First-principles data

Calculations on the Mg-Ag-Zn compound Mg$_2$AgZn in Pmmm, no. 47 with r²SCAN yield a hyperbolic window width of 0.00 eV and an average interband ε₂ between 800 and 2500 nm of 44. Calculations on the scandium cobalt gallium carbide Sc$_2$CoGaC in P4/mmm, no. 123 with r²SCAN yield a volume of 15.2 Å³/atom. Calculations on the La-Mg-Sn compound La$_3$MgSn$_{12}$ in P4/mmm, no. 123 with r²SCAN yield a stiffness matrix element C$_{11}$ of 74.8 GPa, a stiffness matrix element C$_{12}$ of 48.4 GPa, a stiffness matrix element C$_{13}$ of 49.0 GPa, a stiffness matrix element C$_{33}$ of 70.2 GPa, a stiffness matrix element C$_{44}$ of 14.2 GPa and a stiffness matrix element C$_{66}$ of 31.8 GPa. Calculations on MnNbO4 in Pm with r2SCAN+U yield an average volume of manganese atoms by Bader partitioning of 8.5 Å^3, an average volume of niobium atoms by Bader partitioning of 9.1 Å^3 and an average volume of oxygen atoms by Bader partitioning of 13.2 Å^3.